Simulation summary

Within DFT-r2SCAN, W2Ir2PtB5 (Imm2, #44) is found to have a DOS at the Fermi level (SOC included) of 0.32 per eV per atom and a cohesive energy with SOC of 6.74 eV atom⁻¹.